{"formula": "amorphous Hf54Sc25Zr21 oxide", "xc": "r2SCAN+rVV10", "remark": "a learned potential made the glass; this method failed its lab check; its conductivities tend to be low", "harmonic (Allen-Feldman) thermal conductivity at 100 K [W/m·K]": 0.422, "harmonic (Allen-Feldman) thermal conductivity at 150 K [W/m·K]": 0.607, "harmonic (Allen-Feldman) thermal conductivity at 200 K [W/m·K]": 0.744, "harmonic (Allen-Feldman) thermal conductivity at 250 K [W/m·K]": 0.842, "harmonic (Allen-Feldman) thermal conductivity at 400 K [W/m·K]": 0.996, "harmonic (Allen-Feldman) thermal conductivity at 500 K [W/m·K]": 1.04}
{"formula": "amorphous Ge₁₃Si₃₂Te₅₅", "xc": "r2SCAN+rVV10", "remark": "a learned potential made the glass; this method failed its lab check; its conductivities tend to be low", "harmonic (Allen-Feldman) thermal conductivity at 100 K [W/m·K]": 0.120, "harmonic (Allen-Feldman) thermal conductivity at 150 K [W/m·K]": 0.126, "harmonic (Allen-Feldman) thermal conductivity at 200 K [W/m·K]": 0.129, "harmonic (Allen-Feldman) thermal conductivity at 250 K [W/m·K]": 0.131, "harmonic (Allen-Feldman) thermal conductivity at 400 K [W/m·K]": 0.133, "harmonic (Allen-Feldman) thermal conductivity at 500 K [W/m·K]": 0.133}
{"formula": "amorphous Si₀.₅₇C₀.₃₁N₀.₁₂ (mass density 2.736 g cm⁻³)", "xc": "r2SCAN+rVV10", "remark": "a learned potential made the glass; this method failed its lab check; its conductivities tend to be low", "harmonic (Allen-Feldman) thermal conductivity at 100 K [W/m·K]": 0.476, "harmonic (Allen-Feldman) thermal conductivity at 150 K [W/m·K]": 0.734, "harmonic (Allen-Feldman) thermal conductivity at 200 K [W/m·K]": 0.911, "harmonic (Allen-Feldman) thermal conductivity at 250 K [W/m·K]": 1.03, "harmonic (Allen-Feldman) thermal conductivity at 400 K [W/m·K]": 1.21, "harmonic (Allen-Feldman) thermal conductivity at 500 K [W/m·K]": 1.27}
{"formula": "amorphous As₃₇S₃₉Se₂₄", "xc": "r2SCAN+rVV10", "remark": "a learned potential made the glass; this method failed its lab check; its conductivities tend to be low", "harmonic (Allen-Feldman) thermal conductivity at 100 K [W/m·K]": 0.136, "harmonic (Allen-Feldman) thermal conductivity at 150 K [W/m·K]": 0.147, "harmonic (Allen-Feldman) thermal conductivity at 200 K [W/m·K]": 0.152, "harmonic (Allen-Feldman) thermal conductivity at 250 K [W/m·K]": 0.155, "harmonic (Allen-Feldman) thermal conductivity at 400 K [W/m·K]": 0.158, "harmonic (Allen-Feldman) thermal conductivity at 500 K [W/m·K]": 0.159}
{"formula": "amorphous Ge5Se95", "xc": "r2SCAN+rVV10", "remark": "a learned potential made the glass; this method failed its lab check; its conductivities tend to be low", "harmonic (Allen-Feldman) thermal conductivity at 600 K [W/m·K]": 0.133}
{"formula": "amorphous La75Hf25 oxide", "xc": "r2SCAN+rVV10", "remark": "a learned potential made the glass; this method failed its lab check; its conductivities tend to be low", "harmonic (Allen-Feldman) thermal conductivity at 100 K [W/m·K]": 0.433, "harmonic (Allen-Feldman) thermal conductivity at 150 K [W/m·K]": 0.566, "harmonic (Allen-Feldman) thermal conductivity at 200 K [W/m·K]": 0.654, "harmonic (Allen-Feldman) thermal conductivity at 250 K [W/m·K]": 0.711, "harmonic (Allen-Feldman) thermal conductivity at 400 K [W/m·K]": 0.792, "harmonic (Allen-Feldman) thermal conductivity at 500 K [W/m·K]": 0.816}
{"formula": "amorphous Sb38Ge19Ag13Te30", "xc": "r2SCAN+rVV10", "remark": "a learned potential made the glass; this method failed its lab check; its conductivities tend to be low", "harmonic (Allen-Feldman) thermal conductivity at 100 K [W/m·K]": 0.158, "harmonic (Allen-Feldman) thermal conductivity at 150 K [W/m·K]": 0.164, "harmonic (Allen-Feldman) thermal conductivity at 200 K [W/m·K]": 0.167, "harmonic (Allen-Feldman) thermal conductivity at 250 K [W/m·K]": 0.168, "harmonic (Allen-Feldman) thermal conductivity at 400 K [W/m·K]": 0.169, "harmonic (Allen-Feldman) thermal conductivity at 500 K [W/m·K]": 0.170}
{"formula": "amorphous Ge₈S₃₇Sb₅₅", "xc": "r2SCAN+rVV10", "remark": "a learned potential made the glass; this method failed its lab check; its conductivities tend to be low", "harmonic (Allen-Feldman) thermal conductivity at 600 K [W/m·K]": 0.162}
{"formula": "amorphous SnO₂-In₂O₃-SiO₂-Ga₂O₃ (21.4 mol% SiO₂, 10.7 mol% In₂O₃ and 8.3 mol% Ga₂O₃, balance SnO₂)", "xc": "r2SCAN+rVV10", "remark": "a learned potential made the glass; this method failed its lab check; its conductivities tend to be low", "harmonic (Allen-Feldman) thermal conductivity at 600 K [W/m·K]": 0.822}
{"formula": "amorphous Al₀.₈₂Ti₀.₁₃Ta₀.₀₅O₁.₆₁₅", "xc": "r2SCAN+rVV10", "remark": "a learned potential made the glass; this method failed its lab check; its conductivities tend to be low", "harmonic (Allen-Feldman) thermal conductivity at 100 K [W/m·K]": 0.502, "harmonic (Allen-Feldman) thermal conductivity at 150 K [W/m·K]": 0.808, "harmonic (Allen-Feldman) thermal conductivity at 200 K [W/m·K]": 1.05, "harmonic (Allen-Feldman) thermal conductivity at 250 K [W/m·K]": 1.23, "harmonic (Allen-Feldman) thermal conductivity at 400 K [W/m·K]": 1.53, "harmonic (Allen-Feldman) thermal conductivity at 500 K [W/m·K]": 1.63}
{"formula": "amorphous Si89N11 at 2.247 g/cm³", "xc": "r2SCAN+rVV10", "remark": "a learned potential made the glass; this method failed its lab check; its conductivities tend to be low", "harmonic (Allen-Feldman) thermal conductivity at 600 K [W/m·K]": 0.789}
{"formula": "amorphous As₇Ge₇S₂₃Te₆₃", "xc": "r2SCAN+rVV10", "remark": "a learned potential made the glass; the alloy has partly unmixed; this method failed its lab check; its conductivities tend to be low", "harmonic (Allen-Feldman) thermal conductivity at 100 K [W/m·K]": 0.131, "harmonic (Allen-Feldman) thermal conductivity at 150 K [W/m·K]": 0.136, "harmonic (Allen-Feldman) thermal conductivity at 200 K [W/m·K]": 0.138, "harmonic (Allen-Feldman) thermal conductivity at 250 K [W/m·K]": 0.139, "harmonic (Allen-Feldman) thermal conductivity at 400 K [W/m·K]": 0.141, "harmonic (Allen-Feldman) thermal conductivity at 500 K [W/m·K]": 0.141}
{"formula": "amorphous Hf52Si32Sr16 oxide", "xc": "r2SCAN+rVV10", "remark": "a learned potential made the glass; this method failed its lab check; its conductivities tend to be low", "harmonic (Allen-Feldman) thermal conductivity at 100 K [W/m·K]": 0.317, "harmonic (Allen-Feldman) thermal conductivity at 150 K [W/m·K]": 0.414, "harmonic (Allen-Feldman) thermal conductivity at 200 K [W/m·K]": 0.485, "harmonic (Allen-Feldman) thermal conductivity at 250 K [W/m·K]": 0.537, "harmonic (Allen-Feldman) thermal conductivity at 400 K [W/m·K]": 0.626, "harmonic (Allen-Feldman) thermal conductivity at 500 K [W/m·K]": 0.656}
{"formula": "amorphous Sb₂₇Se₆₅Sn₈", "xc": "r2SCAN+rVV10", "remark": "a learned potential made the glass; this method failed its lab check; its conductivities tend to be low", "harmonic (Allen-Feldman) thermal conductivity at 600 K [W/m·K]": 0.174}
{"formula": "amorphous Hf₀.₅₉Zr₀.₄₁O₂", "xc": "r2SCAN+rVV10", "remark": "a learned potential made the glass; this method failed its lab check; its conductivities tend to be low", "harmonic (Allen-Feldman) thermal conductivity at 600 K [W/m·K]": 1.06}
{"formula": "amorphous Ta₀.₈₂Al₀.₁₈O₂.₃₂", "xc": "r2SCAN+rVV10", "remark": "a learned potential made the glass; this method failed its lab check; its conductivities tend to be low", "harmonic (Allen-Feldman) thermal conductivity at 600 K [W/m·K]": 0.816}
{"formula": "amorphous Al₀.₆₆La₀.₃₄O₁.₅", "xc": "r2SCAN+rVV10", "remark": "a learned potential made the glass; this method failed its lab check; its conductivities tend to be low", "harmonic (Allen-Feldman) thermal conductivity at 600 K [W/m·K]": 1.08}
{"formula": "amorphous SiO₂-GeO₂-Nb₂O₅-Ga₂O₃ (21.8 mol% GeO₂, 8.6 mol% Nb₂O₅ and 6.3 mol% Ga₂O₃, balance SiO₂)", "xc": "r2SCAN+rVV10", "remark": "a learned potential made the glass; this method failed its lab check; its conductivities tend to be low", "harmonic (Allen-Feldman) thermal conductivity at 600 K [W/m·K]": 0.782}
{"formula": "amorphous Hf53La38Zr9 oxide", "xc": "r2SCAN+rVV10", "remark": "a learned potential made the glass; this method failed its lab check; its conductivities tend to be low", "harmonic (Allen-Feldman) thermal conductivity at 100 K [W/m·K]": 0.413, "harmonic (Allen-Feldman) thermal conductivity at 150 K [W/m·K]": 0.557, "harmonic (Allen-Feldman) thermal conductivity at 200 K [W/m·K]": 0.661, "harmonic (Allen-Feldman) thermal conductivity at 250 K [W/m·K]": 0.733, "harmonic (Allen-Feldman) thermal conductivity at 400 K [W/m·K]": 0.844, "harmonic (Allen-Feldman) thermal conductivity at 500 K [W/m·K]": 0.877}
{"formula": "amorphous In₀.₇₆Si₀.₁₃Sn₀.₀₆W₀.₀₅O₁.₆₇", "xc": "r2SCAN+rVV10", "remark": "a learned potential made the glass; this method failed its lab check; its conductivities tend to be low", "harmonic (Allen-Feldman) thermal conductivity at 600 K [W/m·K]": 0.780}
{"formula": "amorphous H₁₃N₂₆O₈Si₅₃ (mass density 2.185 g cm⁻³)", "xc": "r2SCAN+rVV10", "remark": "a learned potential made the glass; this method failed its lab check; its conductivities tend to be low", "harmonic (Allen-Feldman) thermal conductivity at 600 K [W/m·K]": 0.729}
{"formula": "amorphous Ge₃₅Sb₂₁Se₄₄", "xc": "r2SCAN+rVV10", "remark": "a learned potential made the glass; this method failed its lab check; its conductivities tend to be low", "harmonic (Allen-Feldman) thermal conductivity at 100 K [W/m·K]": 0.161, "harmonic (Allen-Feldman) thermal conductivity at 150 K [W/m·K]": 0.170, "harmonic (Allen-Feldman) thermal conductivity at 200 K [W/m·K]": 0.174, "harmonic (Allen-Feldman) thermal conductivity at 250 K [W/m·K]": 0.176, "harmonic (Allen-Feldman) thermal conductivity at 400 K [W/m·K]": 0.178, "harmonic (Allen-Feldman) thermal conductivity at 500 K [W/m·K]": 0.178}
{"formula": "amorphous In55Zn24Zr21 oxide", "xc": "r2SCAN+rVV10", "remark": "a learned potential made the glass; this method failed its lab check; its conductivities tend to be low", "harmonic (Allen-Feldman) thermal conductivity at 600 K [W/m·K]": 0.944}
{"formula": "amorphous HfO₂-BaO (30 mol% BaO, balance HfO₂)", "xc": "r2SCAN+rVV10", "remark": "a learned potential made the glass; this method failed its lab check; its conductivities tend to be low", "harmonic (Allen-Feldman) thermal conductivity at 600 K [W/m·K]": 0.707}
{"formula": "amorphous La₀.₆₂Hf₀.₃₈OxNy (N/(N+O) = 0.1)", "xc": "r2SCAN+rVV10", "remark": "a learned potential made the glass; this method failed its lab check; its conductivities tend to be low", "harmonic (Allen-Feldman) thermal conductivity at 600 K [W/m·K]": 0.837}
{"formula": "amorphous Ge₂₂S₆₅Se₁₃", "xc": "r2SCAN+rVV10", "remark": "a learned potential made the glass; this method failed its lab check; its conductivities tend to be low", "harmonic (Allen-Feldman) thermal conductivity at 100 K [W/m·K]": 0.131, "harmonic (Allen-Feldman) thermal conductivity at 150 K [W/m·K]": 0.143, "harmonic (Allen-Feldman) thermal conductivity at 200 K [W/m·K]": 0.150, "harmonic (Allen-Feldman) thermal conductivity at 250 K [W/m·K]": 0.154, "harmonic (Allen-Feldman) thermal conductivity at 400 K [W/m·K]": 0.158, "harmonic (Allen-Feldman) thermal conductivity at 500 K [W/m·K]": 0.160}
{"formula": "amorphous As₄₄Ge₂₂Se₃₄", "xc": "r2SCAN+rVV10", "remark": "a learned potential made the glass; this method failed its lab check; its conductivities tend to be low", "harmonic (Allen-Feldman) thermal conductivity at 100 K [W/m·K]": 0.149, "harmonic (Allen-Feldman) thermal conductivity at 150 K [W/m·K]": 0.159, "harmonic (Allen-Feldman) thermal conductivity at 200 K [W/m·K]": 0.163, "harmonic (Allen-Feldman) thermal conductivity at 250 K [W/m·K]": 0.166, "harmonic (Allen-Feldman) thermal conductivity at 400 K [W/m·K]": 0.168, "harmonic (Allen-Feldman) thermal conductivity at 500 K [W/m·K]": 0.169}
{"formula": "amorphous HfO₂-La₂O₃-ZrO₂ (18.3 mol% La₂O₃ and 9.5 mol% ZrO₂, balance HfO₂)", "xc": "r2SCAN+rVV10", "remark": "a learned potential made the glass; this method failed its lab check; its conductivities tend to be low", "harmonic (Allen-Feldman) thermal conductivity at 100 K [W/m·K]": 0.406, "harmonic (Allen-Feldman) thermal conductivity at 150 K [W/m·K]": 0.549, "harmonic (Allen-Feldman) thermal conductivity at 200 K [W/m·K]": 0.653, "harmonic (Allen-Feldman) thermal conductivity at 250 K [W/m·K]": 0.726, "harmonic (Allen-Feldman) thermal conductivity at 400 K [W/m·K]": 0.838, "harmonic (Allen-Feldman) thermal conductivity at 500 K [W/m·K]": 0.872}
{"formula": "amorphous Hf₀.₇₂Si₀.₁₉Zr₀.₀₉OxNy (N/(N+O) = 0.5)", "xc": "r2SCAN+rVV10", "remark": "a learned potential made the glass; this method failed its lab check; its conductivities tend to be low", "harmonic (Allen-Feldman) thermal conductivity at 600 K [W/m·K]": 0.910}
{"formula": "amorphous Ti₀.₈₂Ba₀.₁₈O₁.₈₂", "xc": "r2SCAN+rVV10", "remark": "a learned potential made the glass; this method failed its lab check; its conductivities tend to be low", "harmonic (Allen-Feldman) thermal conductivity at 600 K [W/m·K]": 1.10}
{"formula": "amorphous Si53N30H17 at 2.178 g/cm³", "xc": "r2SCAN+rVV10", "remark": "a learned potential made the glass; this method failed its lab check; its conductivities tend to be low", "harmonic (Allen-Feldman) thermal conductivity at 600 K [W/m·K]": 0.814}
{"formula": "amorphous SiO₂-Al₂O₃-ZrO₂ (25 mol% Al₂O₃ and 22.5 mol% ZrO₂, balance SiO₂)", "xc": "r2SCAN+rVV10", "remark": "a learned potential made the glass; this method failed its lab check; its conductivities tend to be low", "harmonic (Allen-Feldman) thermal conductivity at 600 K [W/m·K]": 1.07}